Computed values

Q: What does DFT-LDA give for AgO2F6 (space group P-1, #2) (at p = 1 GPa)?
A: The net moment is 0.11 μB per atom.

Q: What does HSE06 hybrid DFT give for Y3LuCo4 (space group Cm) (at 7.5 GPa) (remark: doubtful: it relaxed to a cell whose proportions differ from the given one's by over 8%)?
A: The calculated band gap is 0.00 eV.

Q: What does r²SCAN+rVV10+SOC give for Ge3Si4C7 (space group R3m, #160)?
A: The mean electron mass is 0.43 electron masses.

Task: estimate the HSE06 hybrid DFT result for TaNbRu4Ni2 (space group I4/mmm, #139).
Answer: energy of formation -0.30 eV per atom

Q: What does r2SCAN meta-GGA give for PdNiGe (space group P4/nmm, #129)?
A: The volume is 13.5 Å³ per atom.

Task: estimate the PET-OMat-S (machine-learned potential) result for Li4CuBr5 (space group R3m, #160).
Answer: elastic constant C44 6.49 GPa, Poisson's ratio (Hill average) 0.343, longitudinal speed of sound in a polycrystal 3.201 km/s, transverse speed of sound in a polycrystal 1.564 km/s and elastic Debye temperature 179.2 K

Q: What does WC give for Ca3Ni2O5 (space group Immm, #71)?
A: The density of states within about 0.2 eV of the Fermi level is 0.471 states/eV per atom, the spin polarisation near the Fermi level is -54.96 % and the largest spin moment on one atom is 0.278 μB.

Task: estimate the r²SCAN+SOC result for Au5In (space group R32, #155).
Answer: energy of formation -0.09 eV per atom

Task: estimate the PET-OMat-S (machine-learned potential) result for cubic barium fluoride ((110)-plane biaxial strain: -1.6%).
Answer: energy relative to the unstrained cell 3.097 meV/atom and mean in-plane stress, positive in tension -1.542 GPa

Task: estimate the PET-OMat-S+D3(BJ) (machine-learned potential) result for MgScNS (space group P4/mmm, #123).
Answer: shear modulus (Hill average) 95.56 GPa, Young's modulus (Hill average) 229.4 GPa, elastic constant C11 311.1 GPa, elastic constant C12 66.63 GPa, elastic constant C13 45.57 GPa and elastic constant C33 228.1 GPa

Q: What does revTPSS give for MgFeO4 (space group Pnc2, #30) (keeping the MgRuO4 lattice)?
A: The density of states within about 0.4 eV of the Fermi level is 0.219 states/eV per atom, the spin polarisation near the Fermi level is 45.15 % and the largest spin moment on one atom is 2.000 μB.

Q: What does HSEsol give for Na2MgHgF6 (space group R3) (+1% uniaxial strain along [1-100], other dimensions held)?
A: The calculated smallest direct gap is 4.959 eV.